Calculated properties

1. Al3RuCo2 in P4/mmm, tetragonal: r2SCAN+rVV10 mean density of states in a window of roughly ±0.2 eV centred on E_F 0.353 states/eV per atom